With ωB97X-D3(BJ), we obtain for the gas-phase abstraction Ta((CH3)3CN)(N(CH3)2)3 + CH3 → Ta(CH3C(CH2)(CH3)N)(N(CH3)2)3 + CH4 a Hirshfeld partial charge on the Ta atom of the first product of 0.67 e, a length of the newly formed C–H bond in the second product of 1.10 Å, a Mayer bond order of the second product's new carbon–hydrogen bond of 1.00 and a partial atomic charge of carbon in the second product (Hirshfeld method) of -0.17 e.